[LAK] V2WMn2 (R-3m): density of states within about 0.2 eV of the Fermi energy = 0.762 states/eV per atom
[r²SCAN] Ru3Co2Al5 intermetallic (#166): density of states within about 0.2 eV of the Fermi energy = 0.554 states/eV per atom
[r²SCAN] Mo4CoPt2Ni intermetallic (#38): density of states within about 0.2 eV of the Fermi energy = 0.970 states/eV per atom
[r²SCAN] L12 PtCo3, -2.4% equibiaxial strain in (110): density of states within about 0.2 eV of the Fermi energy = 0.818 states/eV per atom, avg. Fermi velocity vF = 3.680 10⁵ m/s, degree of spin polarisation around EF = -68.42 %, maximum local spin moment = 2.028 Bohr magnetons
[LAK] Mg3Pd4Hg2 intermetallic (#164): density of states within about 0.2 eV of the Fermi energy = 0.332 states/eV per atom
[SCAN+rVV10] HfSTe (#166), at 8 GPa: density of states within about 0.2 eV of the Fermi energy = 0.248 states/eV per atom
[GGA-PBEsol] LaPdCuLi intermetallic (#160), sheared by +3.6% between the [11-20] and [1-100] axes: density of states within about 0.2 eV of the Fermi energy = 0.498 states/eV per atom, avg. Fermi velocity vF = 4.307 10⁵ m/s, E(ε) − E(0) = 2.164 meV per atom, σ_shear = 0.975 GPa
[optB88-vdW] CrIr3Ru2 intermetallic (#38): density of states within about 0.2 eV of the Fermi energy = 0.781 states/eV per atom
[HISS] titanium bismuth oxide (Ti6Bi2O) (#12): density of states within about 0.2 eV of the Fermi energy = 0.540 states/eV per atom
[GGA-PBEsol] magnesium ruthenium cobalt carbide (MgRuCo2C) (#123): density of states within about 0.2 eV of the Fermi energy = 1.034 states/eV per atom, degree of spin polarisation around EF = -52.96 %, isotropic shear modulus μ (Hill approximation) = 113.6 GPa, Young's modulus (Voigt–Reuss–Hill average) = 282.4 GPa, elastic stiffness constant C11 = 337.0 GPa, elastic stiffness constant C12 = 46.00 GPa
[r²SCAN] TaCu5Al4 intermetallic (#123): density of states within about 0.2 eV of the Fermi energy = 0.212 states/eV per atom
[HSE06] Ca2LiZn3Al4 intermetallic (#115) (remark: doubtful): density of states within about 0.2 eV of the Fermi energy = 0.327 states/eV per atom